{"formula": "LiAlW4Si7N16", "sg": "R3m", "xc": "r²SCAN", "free path beyond which half of the heat is carried at 300 K by the Boltzmann equation in r2SCAN [nm]": 336.7, "mean lattice thermal conductivity with one isotope of each element at 300 K by the Boltzmann equation in r2SCAN [W/(m K)]": 102.23, "share of the heat-carrying phonons' scattering that is by four-phonon collisions at 300 K by the Boltzmann equation in r2SCAN [%]": 1.7}
{"formula": "CsMoBr4", "sg": "R3m", "xc": "r²SCAN", "free path beyond which half of the heat is carried at 300 K by the Boltzmann equation in r2SCAN [nm]": 7.8, "share of the heat-carrying phonons' scattering that is by four-phonon collisions at 300 K by the Boltzmann equation in r2SCAN [%]": 19.1}
{"formula": "CrSiS3", "sg": "P-1", "xc": "r²SCAN+rVV10", "free path beyond which half of the heat is carried at 300 K by the Boltzmann equation in r2SCAN [nm]": 39.6, "share of the heat-carrying phonons' scattering that is by four-phonon collisions at 300 K by the Boltzmann equation in r2SCAN [%]": 16.3}
{"formula": "Ca₅Pb₃Zr₈O₂₄", "sg": "Pmc2₁", "xc": "r²SCAN", "free path beyond which half of the heat is carried at 300 K by the Boltzmann equation in r2SCAN [nm]": 2.2, "mean lattice thermal conductivity with one isotope of each element at 300 K by the Boltzmann equation in r2SCAN [W/(m K)]": 1.37, "share of the heat-carrying phonons' scattering that is by four-phonon collisions at 300 K by the Boltzmann equation in r2SCAN [%]": 20.7}
{"formula": "CrWO4", "sg": "P-421m", "xc": "r²SCAN", "free path beyond which half of the heat is carried at 300 K by the Boltzmann equation in r2SCAN [nm]": 105.7, "share of the heat-carrying phonons' scattering that is by four-phonon collisions at 300 K by the Boltzmann equation in r2SCAN [%]": 1.9}
{"formula": "ZnCoS₂", "sg": "Pmc2₁", "xc": "r²SCAN+rVV10", "free path beyond which half of the heat is carried at 300 K by the Boltzmann equation in r2SCAN [nm]": 320.9, "share of the heat-carrying phonons' scattering that is by four-phonon collisions at 300 K by the Boltzmann equation in r2SCAN [%]": 18.8}
{"formula": "Au₂SbAsTe₂", "sg": "P1", "xc": "r²SCAN+rVV10", "free path beyond which half of the heat is carried at 300 K by the Boltzmann equation in r2SCAN [nm]": 37.6, "share of the heat-carrying phonons' scattering that is by four-phonon collisions at 300 K by the Boltzmann equation in r2SCAN [%]": 13.0}
{"formula": "Sr2EuMgSi2O8", "sg": "P-1", "xc": "r²SCAN", "free path beyond which half of the heat is carried at 300 K by the Boltzmann equation in r2SCAN [nm]": 4.8, "share of the heat-carrying phonons' scattering that is by four-phonon collisions at 300 K by the Boltzmann equation in r2SCAN [%]": 15.3}
{"formula": "Sr₂Fe₃O₃Se₂", "sg": "Pbam", "xc": "r²SCAN", "free path beyond which half of the heat is carried at 300 K by the Boltzmann equation in r2SCAN [nm]": 8.7, "share of the heat-carrying phonons' scattering that is by four-phonon collisions at 300 K by the Boltzmann equation in r2SCAN [%]": 16.7}
{"formula": "Mn₃GeO₈", "sg": "Pm", "xc": "r²SCAN", "free path beyond which half of the heat is carried at 300 K by the Boltzmann equation in r2SCAN [nm]": 91.0, "share of the heat-carrying phonons' scattering that is by four-phonon collisions at 300 K by the Boltzmann equation in r2SCAN [%]": 2.2}
{"formula": "Ba₄PdAs₂", "sg": "R3̄m", "xc": "r²SCAN+rVV10", "free path beyond which half of the heat is carried at 300 K by the Boltzmann equation in r2SCAN [nm]": 14.4, "share of the heat-carrying phonons' scattering that is by four-phonon collisions at 300 K by the Boltzmann equation in r2SCAN [%]": 9.8}
{"formula": "NbRhGe", "sg": "P6̄2m", "xc": "r²SCAN+rVV10", "free path beyond which half of the heat is carried at 300 K by the Boltzmann equation in r2SCAN [nm]": 29.8, "share of the heat-carrying phonons' scattering that is by four-phonon collisions at 300 K by the Boltzmann equation in r2SCAN [%]": 4.3}
{"formula": "Be6Al6C3Se5S4", "sg": "P2", "xc": "r²SCAN", "free path beyond which half of the heat is carried at 300 K by the Boltzmann equation in r2SCAN [nm]": 142.9, "mean lattice thermal conductivity with one isotope of each element at 300 K by the Boltzmann equation in r2SCAN [W/(m K)]": 28.86, "share of the heat-carrying phonons' scattering that is by four-phonon collisions at 300 K by the Boltzmann equation in r2SCAN [%]": 3.7, "rise in the lattice thermal conductivity in r2SCAN at 300 K with one isotope of each element [%]": 18.9}
{"formula": "parawollastonite (CaSiO₃)", "sg": "P2₁/c", "xc": "r²SCAN", "free path beyond which half of the heat is carried at 300 K by the Boltzmann equation in r2SCAN [nm]": 38.5, "share of the heat-carrying phonons' scattering that is by four-phonon collisions at 300 K by the Boltzmann equation in r2SCAN [%]": 8.0}
{"formula": "Mn₂SnS₄", "sg": "Cmmm", "xc": "r²SCAN", "free path beyond which half of the heat is carried at 300 K by the Boltzmann equation in r2SCAN [nm]": 27.0, "share of the heat-carrying phonons' scattering that is by four-phonon collisions at 300 K by the Boltzmann equation in r2SCAN [%]": 7.7}
{"formula": "Mg₃Zn₃Mn₂Mo₇ON₁₄", "sg": "P3m1", "xc": "r²SCAN", "free path beyond which half of the heat is carried at 300 K by the Boltzmann equation in r2SCAN [nm]": 16.1, "share of the heat-carrying phonons' scattering that is by four-phonon collisions at 300 K by the Boltzmann equation in r2SCAN [%]": 12.2, "rise in the lattice thermal conductivity in r2SCAN at 300 K with one isotope of each element [%]": 16.5}